Computed values

formula, system, functional, remark, result
"loss of CH₃ from adsorbed Nb(CH₃)₃Cl₂, giving Nb(CH₃)₂Cl₂* and CH₃*, on Si-terminated NbSi₂(101̄2) already carrying 6.5 CH₃ per nm²", surface cell area 1.53 nm², rev-vdW-DF2, "this method missed its lab check on clean surfaces' barriers; the surface itself rearranges; the barrier may be far too high, as the path may not begin at the reactant's lowest pose; the saddle has no imaginary mode on a rigid slab; the layer rearranges into a higher form than its reference, and a lower one may exist; may include a further rebuilding of the surface", energy barrier for the surface reaction from the adsorbed initial state 1.50 eV
"surface reaction SiH₂N(CH₃)₂_ads → SiHN(CH₃)₂_ads + H_ads on CoSi₂(110), Co/Si termination", -, rev-vdW-DF2, this method missed its lab check, energy barrier for the surface reaction from the adsorbed initial state 0.11 eV
reaction Ni(acac)* → Ni(CH3C(O)CHC(CH2)O)* + H* on Al-terminated NiAl(100), acac: acetylacetonate, optB88-vdW//rev-vdW-DF2, the same calculation in rev-vdW-DF2 missed its lab check, energy barrier for the surface reaction from the adsorbed initial state 0.76 eV
the reaction Rh(CH2CHCH2)(CO)2* → Rh(CO)2* + CH2CHCH2* on Rh(211) precovered with 7.5 O per nm², 1.07 nm² cell, rev-vdW-DF2, "this method missed its lab check on clean surfaces' barriers; the layer rearranges into a higher form than its reference, and a lower one may exist", energy barrier for the surface reaction from the adsorbed initial state 0.29 eV; ETS − E(gas-phase reactant) -2.16 eV
the reaction Si2H6* → 2 SiH3* on Si-terminated C54-TiSi2(111) precovered with 5.9 I per nm², 1.36 nm² cell, rev-vdW-DF2, "this method missed its lab check on clean surfaces' barriers; the layer has a lower arrangement that the search missed; the saddle has no imaginary mode on a rigid slab; the surface itself rearranges; the layer rearranges into a higher form than its reference, and a lower one may exist", energy barrier for the surface reaction from the adsorbed initial state 1.21 eV; ETS − E(gas-phase reactant) 0.82 eV
HCOOH* dissociation into HCOO* + H* on the Ru(0001) surface at an acac coverage of 2.5 nm⁻², "1.59 nm² cell, acac: acetylacetonate", rev-vdW-DF2, this method missed its lab check on clean surfaces' barriers, energy barrier for the surface reaction from the adsorbed initial state 0.36 eV; reverse activation energy relative to the separately adsorbed products 1.64 eV
CCHCH₂CHCCHCHCO* → CHCHCCHCH₂CHC* + CO* on Pt(111), -, rev-vdW-DF2, this method missed its lab check, energy barrier for the surface reaction from the adsorbed initial state 0.80 eV
the reaction cyclo[C(CO)CHCHCHCH]* → cyclo[CCHCHCHCH]* + CO* on Ir(100), -, optB88-vdW//rev-vdW-DF2, the same calculation in rev-vdW-DF2 missed its lab check, energy barrier for the surface reaction from the adsorbed initial state 0.67 eV; ETS − E(gas-phase reactant) -3.23 eV
reaction Sc(Me-amd)Cp2* → Sc(Me-amd)(Cp)* + (Cp)* on Al/Sc-terminated Al3Sc(111) precovered with 2.0 (Cp) per nm², "2.03 nm² cell, Me-amd: N,N'-dimethylacetamidinate", rev-vdW-DF2, "this method missed its lab check on clean surfaces' barriers; the path may rise further; only an estimate, as no saddle converged", energy barrier for the surface reaction from the adsorbed initial state 0.67 eV
the reaction SiH3Cl* → SiH2Cl* + H* on Si-terminated tetragonal WSi2(112) precovered with 6.4 Br per nm², 1.24 nm² cell, r2SCAN+rVV10//rev-vdW-DF2, "the same calculation in rev-vdW-DF2 missed its lab check on clean surfaces' barriers; the surface itself rearranges; the layer has a lower arrangement that the search missed; the layer rearranges into a higher form than its reference, and a lower one may exist", energy barrier for the surface reaction from the adsorbed initial state 1.22 eV
reaction SiCl₃* → SiCl₂* + Cl* on Ni-terminated δ-Ni₂Si(100) (axes b < a < c) precovered with 5.7 SiCl per nm², surface cell area 1.05 nm², r2SCAN+rVV10//rev-vdW-DF2, "the same calculation in rev-vdW-DF2 missed its lab check on clean surfaces' barriers; the layer rearranges into a higher form than its reference, and a lower one may exist", "energy barrier for the surface reaction from the adsorbed initial state 0.15 eV; reverse activation energy relative to the separately adsorbed products 0.44 eV; change in apparent activation energy relative to the clean surface, both measured from the gas phase 1.30 eV"
CH₃NH(ads) → CH₃N(ads) + H(ads) on Al/Cu-terminated η2-CuAl(001) in the b < c < a axis setting, -, r2SCAN+rVV10//rev-vdW-DF2, the same calculation in rev-vdW-DF2 missed its lab check, energy barrier for the surface reaction from the adsorbed initial state 1.61 eV
reaction AlCpCl* → AlCl* + (Cp)* on Al-terminated D023-ZrAl3(110), -, r2SCAN+rVV10//rev-vdW-DF2, the same calculation in rev-vdW-DF2 missed its lab check, energy barrier for the surface reaction from the adsorbed initial state 0.36 eV
the reaction CCHCHCCHC* → CHCCHCHC* + C* on Mo/Si-terminated tetragonal MoSi2(110), -, optB88-vdW//rev-vdW-DF2, the same calculation in rev-vdW-DF2 missed its lab check, energy barrier for the surface reaction from the adsorbed initial state 1.76 eV
reaction CoCp(CO)2* → Co(CO)2* + (Cp)* on Co(0001), -, RPBE//rev-vdW-DF2, "the path may rise further; only an estimate, as no saddle converged", energy barrier for the surface reaction from the adsorbed initial state 1.73 eV; ETS − E(gas-phase reactant) 1.26 eV
reaction Ru(Me-amd)2(CO)2* → Ru(Me-amd)2(CO)* + CO* on Al-terminated RuAl(100) precovered with 4.3 C2H5 per nm², "1.61 nm² cell, Me-amd: N,N'-dimethylacetamidinate", optB88-vdW//rev-vdW-DF2, the same calculation in rev-vdW-DF2 missed its lab check on clean surfaces' barriers, energy barrier for the surface reaction from the adsorbed initial state 2.07 eV; ETS − E(gas-phase reactant) 0.79 eV
the reaction Ta((CH3)3CN)(N(CH3)2)2(NH2)* → Ta((CH3)3CN)(HN(CH3)2)(N(CH3)2)(NH)* on N-terminated ε-TaN(10-11), -, r2SCAN+rVV10//rev-vdW-DF2, "the same calculation in rev-vdW-DF2 missed its lab check; the barrier may be far too high, as the path may not begin at the reactant's lowest pose", energy barrier for the surface reaction from the adsorbed initial state 1.32 eV
AlHI₂(ads) → AlHI(ads) + I(ads) on Al-terminated Ni₂Al₃(101̄1), -, RPBE//rev-vdW-DF2, -, energy barrier for the surface reaction from the adsorbed initial state 0.16 eV; ETS − E(gas-phase reactant) -1.71 eV
SiBrCH₃* → CH₃* + SiBr* step on the Si-terminated ZrSi₂(021) slab (bulk axes ordered c < a < b), -, r2SCAN+rVV10//rev-vdW-DF2, the same calculation in rev-vdW-DF2 missed its lab check, energy barrier for the surface reaction from the adsorbed initial state 1.46 eV
reaction Hf(N(CH3)2)Cp(NH)* → Hf(N(CH3)2)CpN* + H* on Hf/N-terminated HfN(100), -, optB88-vdW//rev-vdW-DF2, "the same calculation in rev-vdW-DF2 missed its lab check; the barrier may be too low, as DFT didn't follow the whole path", energy barrier for the surface reaction from the adsorbed initial state 1.58 eV
the reaction SiCl2I* → SiCl2* + I* on Si-terminated HfSi(210) (axes b < c < a), -, rev-vdW-DF2, this method missed its lab check, energy barrier for the surface reaction from the adsorbed initial state 0.09 eV
reaction CH3* → CH2* + H* on Ru/Si-terminated CsCl-type RuSi(110) precovered with 8.2 CH3 per nm², surface cell area 0.97 nm², rev-vdW-DF2, "this method missed its lab check on clean surfaces' barriers; the surface itself rearranges; the layer rearranges into a higher form than its reference, and a lower one may exist", "energy barrier for the surface reaction from the adsorbed initial state 0.34 eV; reverse activation energy relative to the separately adsorbed products 0.48 eV; change in apparent activation energy relative to the clean surface, both measured from the gas phase 0.56 eV"
dissociation of adsorbed HCOOH into adsorbed COOH and H on Mo(110) with 2.3 preadsorbed Cp ligands per nm², surface cell area 1.75 nm², optB88-vdW//rev-vdW-DF2, "the same calculation in rev-vdW-DF2 missed its lab check on clean surfaces' barriers; the barrier may be too high, as the path starts above the reactants' lowest state", energy barrier for the surface reaction from the adsorbed initial state 0.43 eV
the reaction TiBr4* → TiBr3* + Br* on Al-terminated Al3Ti(110) precovered with 3.6 CH3CH(CH2)CH3 per nm², 1.4 nm² cell, r2SCAN+rVV10//rev-vdW-DF2, "the same calculation in rev-vdW-DF2 missed its lab check on clean surfaces' barriers; the program warned about an electronic state; an adsorbed state may be short-lived; the layer rearranges into a higher form than its reference, and a lower one may exist", energy barrier for the surface reaction from the adsorbed initial state 0.70 eV
reaction AlH2(EtCp)* → AlH2* + (EtCp)* on Al/Co-terminated CoAl(110), -, rev-vdW-DF2, "this method missed its lab check; an adsorbate's ring lies on the surface, and has nearly left its metal; the saddle has no imaginary mode on a rigid slab", energy barrier for the surface reaction from the adsorbed initial state 0.61 eV
the reaction MoF* → Mo* + F* on Si-terminated Mo3Si(110) precovered with 14.8 Si per nm², 1.35 nm² cell, rev-vdW-DF2, "this method missed its lab check on clean surfaces' barriers; the surface itself rearranges; the layer has a lower arrangement that the search missed; the barrier may be too high, as the path starts above the reactants' lowest state; the saddle has no imaginary mode on a rigid slab; a lower path, on which other bonds change too, may exist", energy barrier for the surface reaction from the adsorbed initial state 0.88 eV
reaction NiCp2* → Ni(Cp)* + (Cp)* on Ni/Si-terminated NiSi(111) precovered with 5.2 CH3 per nm², surface cell area 1.54 nm², r2SCAN+rVV10//rev-vdW-DF2, "the same calculation in rev-vdW-DF2 missed its lab check on clean surfaces' barriers; a lower path, on which other bonds change too, may exist; DFT didn't follow the whole path; the saddle is mainly another motion than the bond's breaking", energy barrier for the surface reaction from the adsorbed initial state 1.77 eV; ETS − E(gas-phase reactant) 1.40 eV
Pt(CO)* → Pt* + CO* step on a PtSi(011) surface (b < a < c) terminated by Si and precovered with 15.8 Si atoms per nm², surface cell area 1.58 nm², optB88-vdW//rev-vdW-DF2, the same calculation in rev-vdW-DF2 missed its lab check on clean surfaces' barriers; the surface itself rearranges; the search may have missed a lower arrangement of the layer, energy barrier for the surface reaction from the adsorbed initial state 1.45 eV; reverse activation energy relative to the separately adsorbed products 0.95 eV
reaction IrCl3* → IrCl2* + Cl* on Si-terminated IrSi(011) (axes b < a < c) precovered with 3.8 N(CH3)2 per nm², surface cell area 1.57 nm², r2SCAN+rVV10//rev-vdW-DF2, "the same calculation in rev-vdW-DF2 missed its lab check on clean surfaces' barriers; the layer rearranges into a higher form than its reference, and a lower one may exist; an adsorbed state may be short-lived; it may split as it lands; the saddle has no imaginary mode on a rigid slab; an earlier saddle may be higher", energy barrier for the surface reaction from the adsorbed initial state 0.04 eV
Cu(dmap)2* → Cu(CH₃N(CH₃)CH₂CH(CH₂)O)(dmap)* + H* on the Al-terminated θ-CuAl₂(001) slab precovered with 2.7 adsorbed CH₃CH(CH₂)CH₃ per nm², "1.83 nm² cell, dmap: 1-dimethylamino-2-propoxide", optB88-vdW//rev-vdW-DF2, "the same calculation in rev-vdW-DF2 missed its lab check on clean surfaces' barriers; the surface itself rearranges; the layer rearranges into a higher form than its reference, and a lower one may exist; the search may have missed a lower arrangement of the layer", energy barrier for the surface reaction from the adsorbed initial state 1.84 eV